According to r2SCAN meta-GGA, BAs (F-43m) (in tension along [110], other stresses relaxed) has an elastic strain energy per atom under a tensile strain of 1% of 1.3 meV/atom, an elastic strain energy per atom under a tensile strain of 2.5% of 8.1 meV/atom, an elastic strain energy per atom under a tensile strain of 5% of 30.5 meV/atom, an elastic strain energy per atom under a tensile strain of 7.5% of 64.7 meV/atom, an elastic strain energy per atom under a tensile strain of 10% of 108.7 meV/atom and an elastic strain energy per atom under a tensile strain of 12.5% of 160.3 meV/atom.
According to HSE06 hybrid DFT, a Si-for-Al substitution (Si_{Al}) in α-alumina (R-3c) (lowest-energy structure taken separately for each charge) (remark: not checked against measurements) has a formation energy relative to the unstrained crystal at -1.5% hydrostatic volume strain, charge -1, Fermi energy at the valence band edge of 222 meV, a formation energy relative to the unstrained crystal at +1.5% hydrostatic volume strain, charge -1, Fermi energy at the valence band edge of -225 meV, a strain-induced shift in formation energy under -2% in-plane biaxial strain on (001), q = -1, E_F = E_VBM of 499 meV, a strain-induced shift in formation energy under +2% in-plane biaxial strain on (001), q = -1, E_F = E_VBM of -760 meV, a ΔE_f (q = -1, E_F = E_VBM) at -1% strain under uniaxial stress along [100] of 88 meV and a ΔE_f (q = -1, E_F = E_VBM) at +1% strain under uniaxial stress along [100] of -132 meV.
According to r2SCAN + SOC + a Boltzmann size-effect model, YRh2Si2 (I4/mmm) (averaged over orientations, single crystal with fully diffuse surfaces) (remark: not checked against measurements; its bulk resistivity comes from a calculation that missed its lab check) has a resistivity of a 5 nm wide square wire at 295 K of 57.3 μΩ cm, a resistivity of a 10 nm wide square wire at 295 K of 39.4 μΩ cm, a resistivity of a 20 nm wide square wire at 295 K of 30.1 μΩ cm and a resistivity of a 50 nm wide square wire at 295 K of 24.6 μΩ cm.
According to harmonic transition-state theory on optB88-vdW//rev-vdW-DF2, the reaction CH3NCH2CHN(CH3)CH3* → CH3NCH2CHN(CH2)CH3* + H* on Ni/Si-terminated NiSi(111) (remark: the same calculation in rev-vdW-DF2 missed its lab check on barriers) has a log10 k_fwd (s⁻¹) at 200 °C of 3.3, a log10 k_fwd (s⁻¹) at 300 °C of 5.2, a log10 k_fwd (s⁻¹) at 400 °C of 6.5 and a common logarithm of the rate constant of the back reaction in s⁻¹ per site, at 300 °C and unit coverages of 2.9.
According to r2SCAN+rVV10, one H2O molecule in amorphous SiOC (9 at.% C, no H, modeled as Si42C10O64) (guest in the most stable position of one cell, its centre 2.67 Å from the nearest atom of the empty glass, nearest guest–host pair H–O at 1.94 Å) (remark: not checked against measurements; the glass is a bond-switching model; for the intact gas, which may also react with the glass) has a ΔE_sol (free gas → dissolved state, negative if exothermic) of -0.64 eV and a solution-energy zero-point correction ΔE_ZPE of 0.09 eV.
According to PBEsol ΔSCF on r2SCAN+rVV10 geometries, a surface Ir atom (bonded to 9 Ir, and to Cl of the adsorbate; level with the adsorbate-free surface's top heavy atom; one of 6 alike) beside reacted Cl2 (split into 2 × Cl (on Ir)) on bare Ir(111) (coverage 0.98 per nm²) (remark: other products may be lower) has an E_B(Ir 4f7/2) (E_F = 0, calibrated to one experimental line) of 60.48 eV and an Ir 4f7/2 binding energy shift relative to the substrate peak of -0.33 eV.
At the r2SCAN meta-GGA level, 1/2[1-10](111) slip in zinc selenide (F-43m) (shuffle plane, n-type with a carrier density of 10×10²⁰ cm⁻³) (remark: not checked against measurements) shows an unstable stacking energy, atoms relaxed only perpendicular to the fault plane of 711 mJ/m², a normalised shear displacement at the peak of the γ-line, out-of-plane relaxation only of 0.5 and a τ_max (relaxed only along the normal) of 5.82 GPa.
According to PBE0-D3(BJ)/SMD//B3LYP-D4 with 12 explicit outer waters, the acid dissociation [Ir(OH)3(H2O)3] ⇌ [Ir(OH)4(H2O)2]⁻ + H⁺ in water (remark: the same calculation in ωB97M-V/SMD missed its lab check; the method's mean absolute error on like measurements is 2.2 log units) has a pKa value at 25 °C of 8.9.
At the PBEsol on HSE06 geometries level, a Fe-for-Si substitution (Fe_{Si}) in α-quartz silica (spin-5/2 center with charge -1 and roughly C2 symmetry) shows a spin population summed over all Fe atoms of 4.01 electrons, a spin population summed over all O atoms of 0.91 electrons and a spin population summed over all Si atoms of 0.08 electrons.
According to HSE06 on r2SCAN geometries, a Zn atom (bonded to 4 O; 3.95 Å from the defect) at an O vacancy (charge 0; the missing O was bonded to 2 In, 1 Ga and 1 Zn; nearest metals Ga at 1.5 Å, Zn at 1.8 Å, In at 2.0 Å, In at 2.5 Å and Zn at 3.3 Å) in non-crystalline InGaZnO4 formed by cooling at 3 kelvin per picosecond (remark: such values missed their lab check; a learned potential made the glass) has a ⁶⁷Zn NQCC (C_Q) of -17.5 MHz.
At the r2SCAN+rVV10 level, Lu-doped wurtzite AlN with Lu on 33.3% of cation sites ((0001) film, +2% epitaxial strain, one Al32Lu16N48 SQS supercell) shows a V per cation of 24.66 Å3, a c/a axial ratio of 1.478, an average internal structural parameter u of 0.4031 and a mean in-plane stress (tensile positive) of 5.3 GPa.
According to harmonic transition-state theory on optB88-vdW//rev-vdW-DF2, decomposition of adsorbed HCOOH to adsorbed HCO and adsorbed OH on Mo(110) with 8.9 preadsorbed Cl atoms per nm² (supercell area of 1.12 nm²) (remark: the same calculation in rev-vdW-DF2 missed its lab check on clean surfaces' barriers; the layer rearranges into a higher form than its reference, and a lower one may exist) has a log10 k_fwd (s⁻¹) at 200 °C of -0.4, a log10 k_fwd (s⁻¹) at 300 °C of 1.4, a log10 k_fwd (s⁻¹) at 400 °C of 2.6, a common logarithm of the rate constant of the back reaction in s⁻¹ per site, at 300 °C and unit coverages of -0.9 and a log₁₀ of the reaction probability per gas-surface collision at 300 °C, without blocking by the layer of -11.3.
According to ωB97M-V without VV10//ωB97X-D3(BJ), gaseous GeCl3(Me-amd) (name: trichloro(N,N'-dimethylacetamidinato)germane) (remark: not checked against measurements) has an orientationally averaged static electronic polarizability of 20.3 Å3.
At the HSE06 on r2SCAN geometries level, the 102 O atoms in amorphous mixed oxide of indium, gallium and zinc in the atomic proportions 4:1:1 (quenched sample no. 3, free of defects) (remark: such values missed their lab check; a learned potential made the glass) shows an average absolute nuclear quadrupole coupling constant C_Q of ¹⁷O across all sites of 3.41 MHz, an average absolute ¹⁷O NQCC (C_Q) across the 34 sites bonded to 3 metal cations of 5.00 MHz and an average absolute ¹⁷O NQCC (C_Q) across the 67 sites bonded to 4 metal cations of 2.63 MHz.
According to r2SCAN ΔSCF on r2SCAN+rVV10 geometries, a surface W atom (bonded to 10 W, and to 3 C of the adsorbate; 0.1 Å above the adsorbate-free surface's top heavy atom) beside intact adsorbed acetylacetone (enol) on bare W(110) (coverage 0.88 per nm²) (remark: its lab check passed, but had no case like this) has an E_B(W 4f7/2) (E_F = 0, calibrated to one experimental line) of 31.28 eV, a W 4f7/2 binding energy shift relative to the substrate peak of -0.12 eV, an initial-state term of ΔE_B(W 4f7/2) relative to the substrate line of -0.02 eV and a relaxation contribution to the W 4f7/2 chemical shift with respect to the substrate peak of -0.10 eV.
According to DD-PBE0 on HSE06 geometries, a complex of a substitutional Zn dopant and a substitutional Zn dopant (Zn_{Si}–Zn_{Si}) in diamond cubic silicon (charge -1, spin 1/2, about C2h symmetry, nucleus: Si with 4 Si at 2.36 Å, 3.84 Å from the atom with the most spin, mean of 4 alike) (remark: probably depends on the cell's size; the isotropic part lacks core polarization) has a ²⁹Si isotropic hyperfine coupling constant of -3.39 MHz and an A_dip(²⁹Si) (A∥ = A_iso + 2A_dip) of -1.70 MHz.
According to r2SCAN meta-GGA, NiAs-type RhBi (P63/mmc) (r2SCAN structure) (remark: the lattice has imaginary phonons at 295 K in one or more functionals) has a ρ₀λ product along a (constant mean free path approximation) of 8.44 ×10⁻¹⁶ Ω m², a c-axis ρ₀λ figure of merit in the constant-mean-free-path approximation of 12.0 ×10⁻¹⁶ Ω m² and a ρλ product (constant mean free path, from the direction-averaged conductivity) of 9.36 ×10⁻¹⁶ Ω m².
According to PBEsol on rescaled r2SCAN geometries, a free-standing (111) slab, 3.07 nm thick, of scandium trialuminide (Pm-3m) (thickness 13 ML, temperature 300 K, current direction [10-1]) (remark: not checked against measurements) has a conductance per unit width in the ballistic limit of 15.0 G₀/nm, a specific ballistic conductance G_b/A of 0.381 ×10¹⁵ S/m², a ballistic conductance per unit area relative to bulk of 0.662 and a CRTA conductivity divided by the bulk value at identical τ of 0.459.
At the PBEsol on HSE06 geometries level, B on Si's site next to a vacancy of Si in zinc-blende SiGe (F-43m) (an ordered alloy, charge 0, spin 1/2, about Cs symmetry, nucleus: Ge with 3 Si at 2.40 to 2.41 Å, with the most spin) shows a N↑ − N↓ in the atom's Voronoi cell of 0.276 electrons.
According to RPBE//rev-vdW-DF2, SiH on Rh(211) (remark: the same calculation in rev-vdW-DF2 missed its lab check) has a formation energy relative to SiH4(g) and H2(g) of -2.18 eV.
At the LAK on r2SCAN geometries level, an O atom (bonded to 1 In, 1 Ga and 2 Zn; 2.60 Å from the defect) at an O vacancy holding two H (charge +2; as one H on metal and a hydroxyl; the missing O was bonded to 2 In and 2 Zn; nearest metals In at 2.0 Å, Zn at 2.2 Å, In at 2.4 Å, Zn at 2.7 Å and Zn at 3.1 Å) in amorphous mixed oxide of indium, gallium and zinc in the atomic proportions 3:1:1 (remark: such values missed their lab check; a learned potential made the glass) shows a ¹⁷O quadrupole coupling C_Q (eQV_zz/h) of 2.61 MHz.
According to ωB97X-D3(BJ), gaseous Si(SiH3)⁻ (triplet, anion of: (silyl)silicon) has a Si–Si interatomic distance of 2.341 angstrom.
At the r2SCAN meta-GGA level, a Ga atom (bonded to 5 O; 3.62 Å from the defect) at an O vacancy (charge +2; the missing O was bonded to 1 In and 3 Zn; nearest metals Zn at 2.4 Å, Zn at 2.4 Å, Zn at 2.4 Å, In at 2.6 Å and Zn at 3.1 Å) in amorphous mixed oxide of indium, gallium and zinc in the atomic proportions 1:1:4 (remark: not checked against measurements; a learned potential made the glass; includes a lasting rearrangement of the glass; without the cell's charged background, about 0.2 eV higher per unit of positive charge; with the core hole its sign may differ) shows a ΔE_B(Ga 1s, initial state) with respect to the pristine-film Ga average of 0.03 eV and an initial-state Ga 1s core-level binding energy shift relative to the same atom in the defect-free structure of 0.07 eV.
According to rev-vdW-DF2, SiHN(C(CH3)(NCH3))(CH3) adsorbed on Si-terminated MnP-type RhSi(011) (axes b < a < c) has a net QTAIM charge on the adsorbate of 0.34 e, a work function shift on adsorption at 1 adsorbate per 1.58 nm² of -1.22 eV and a top harmonic vibrational frequency of the adsorbed species of 3085 cm-1.
At the r2SCAN with HSE06 band edges level, a Ni-for-Zr substitution (Ni_{Zr}) in monoclinic zirconia (remark: this method missed its lab check on levels) shows a ZPL position for electron capture by a center of charge -1 of 3.33 eV, a Franck–Condon relaxation energy on electron trapping by the -1 charge state of 1.01 eV, an average phonon energy ⟨ħω⟩ for electron trapping at a defect of charge -1 of 69 meV, a lower bound on the Huang–Rhys factor S for electron capture in charge state -1 of 14.6, a classical nonradiative multiphonon (NMP) barrier for electron capture in charge state -1 of 1.32 eV and a PL band width W(300 K) for electron capture by the -1 state of 0.67 eV.
At the dielectric-dependent r2SCAN hybrid on r2SCAN geometries level, the 30° partial dislocation of Shockley type in silicon carbide (F-43m) (Burgers vector 1/6⟨112⟩, line along ⟨110⟩, glide plane (111), core structure: shuffle set, without the glide set's core column, dipole array with cores 14 Å apart) (remark: not checked against measurements; the cell has little or no gap, so it may not be converged) shows a total energy per unit length of dislocation line, E_core + E_el + E_SF, C/Si core average of 1.883 eV/Å.
At the r2SCAN meta-GGA level, an O atom (bonded to 1 In and 3 Zn; 3.78 Å from the defect) at an O vacancy holding one H (charge +1; as H on metal; the missing O was bonded to 4 Zn; nearest metals Zn at 2.0 Å, Zn at 2.1 Å, Zn at 2.2 Å, Zn at 2.6 Å and Zn at 3.6 Å) in indium zinc oxide (amorphous, 1 In per 5 Zn) (remark: such values missed their lab check; a learned potential made the glass; includes a lasting rearrangement of the glass) shows a ¹⁷O quadrupole coupling C_Q (eQV_zz/h) of -2.28 MHz and a η (EFG) of 0.77.
According to rev-vdW-DF2 with HSE06 band edges, an As-for-Ga substitution (As_{Ga}) in GaAl7N8 (Cm) (ordered compound, μ_i set to the pure elements) (remark: not checked against measurements) has a defect formation enthalpy with the Fermi energy at midgap of 3.51 eV and a ground-state defect charge for E_F − E_V = E_g/2 of 2 e.
According to HSE06 hybrid DFT, Co on Hf's site in monoclinic HfO2 (P21/c) (remark: this method missed its lab check on levels) has a PL band width W(300 K) for electron capture by the -1 state of 0.67 eV.
According to r2SCAN meta-GGA, the 15 O atoms (those within 4 Å of the defect) at an O vacancy holding one H (charge -1; as H on metal; the missing O was bonded to 3 Ga; nearest metals Ga at 1.6 Å, Ga at 1.8 Å, Ga at 2.1 Å, Ga at 3.4 Å and Ga at 3.6 Å) in amorphous mixed oxide of indium, gallium and zinc in the atomic proportions 1:3:2 (remark: not checked against measurements; a learned potential made the glass; metals trap two of the electrons, and in HSE06 such forms are almost never as stable as charge +1; without the cell's charged background, about 0.2 eV higher per unit of positive charge) has an average defect-induced change in the initial-state O 1s binding energy of the same atoms of -0.14 eV.
According to PBE0-D3(BJ)//ωB97X-D3(BJ), the reactant complex of the gas-phase reaction HfCpCl3 + Si(OH)(NH2)3 → Hf(OSi(NH2)3)Cl3 + CpH (singlet; second reactant: a molecular model of a silanol on nitride; surface modeled: silicon nitride) (remark: not checked against measurements) has an enthalpy relative to the separated reactants at 298 K of -97.4 kJ/mol.
According to scalar-relativistic CCSD(T), a free pair of neutral cadmium and indium atoms (lowest state found, referenced to the free atoms) (remark: not checked against measurements; less sure, as one determinant describes the pair poorly) has a two-body interaction energy at 1.1 Å separation of 180.4 eV.